{"formula": "amorphous SiO2 with 4.1 OH groups/nm²", "case": "surface O atom (bonded to Si, and to C of the adsorbate; 2.3 Å below the adsorbate-free surface's top heavy atom) beside reacted CO2 (inserted into a surface Si-O bond), coverage 0.69 × 10¹⁴ cm⁻²", "xc": "r2SCAN ΔSCF on r2SCAN+rVV10 geometries", "remark": "its lab check passed, but had no case like this; one small patch, and a learned potential made the glass; the surface is metastable, as it has a lower form; other products may be lower", "core-level O 1s binding energy (from the vacuum level of the adsorbate-free surface, calibrated to one measured line) [eV]": 539.49, "core-level O 1s binding-energy shift (relative to the substrate's own line) [eV]": 1.29, "initial-state part of the O 1s shift (relative to the substrate's own line) [eV]": 1.18, "final-state (screening) part of the O 1s shift (relative to the substrate's own line) [eV]": 0.11}